Simulation summary

Within DFT-PBEsol, diffusion of the interstitial N along the Σ3 (112)[1-10] symmetric tilt grain boundary in CsCl-type IrAl (remark: not checked against measurements) is found to have a migration barrier in the easiest direction minus the bulk's, plus the segregation energy of -0.98 eV.